Simulation summary

Within PBEsol, orthorhombic Rb₂P₂SO₅ (space group Imm2) (cell parameters taken from Cs₂P₂SO₅) is found to have an avg. NN distance r_NN of 1.905 angstrom and an avg. 1NN shell distance (Rb site) of 3.620 angstrom.